crystal & case & theory & remark & net magnetic moment (spin only) in charge state +2 [μB] & maximum Hirshfeld spin moment on a single atom (C), charge state +2 [μB] \\
\hline
C vacancy with added 3 H near the interface of SiO2 on the polar faces of 4H-SiC & in the 4H-SiC, 3.8 Å away from interface 1 with SiO2, Si face (0001) & HSE06 & one site in one model & 1 & 0.55 \\